First-principles data

| Compound | Space group | System | Theory | Remark | Result |
|---|---|---|---|---|---|
| Sr-åkermanite (Sr2MgSi2O7) | - | - | r2SCAN meta-GGA | - | magnetic moment 0.00 μB per atom |
| NiTi4S8 | C2/m | - | r2SCAN meta-GGA | - | maximum on-site magnetic moment 0.98 μ_B; magnetisation μ0M 0.00 T; absolute spin polarisation at the Fermi level 0.00 %; energy by which FM order is favored over the best competing order -7 meV per magnetic atom |
| TiVP | Pnma | (001) surface | r2SCAN+rVV10 | - | E_vac − EF 4.21 eV |
| Ti3Se4 | Cmm2 | (110) face | r2SCAN meta-GGA | perhaps lowered by a distortion | E_surf 0.56 J/m2 |
| Ti2VO5 | C2/c | transition: Néel | HSE06 fit to orders | - | Curie-Weiss temperature from HSE06 energy mapping -48 K |
| FeSi-type RuSi | - | (321) face | r2SCAN meta-GGA | may be polar | E_surf 2.54 J/m2 |
| Y2GeAs | Cmcm | - | r2SCAN meta-GGA | - | magnetic moment 0.00 μB per atom |
| YHfNi | Cmcm | - | r2SCAN meta-GGA | - | shear modulus of elasticity 32 GPa; Young modulus 84 GPa |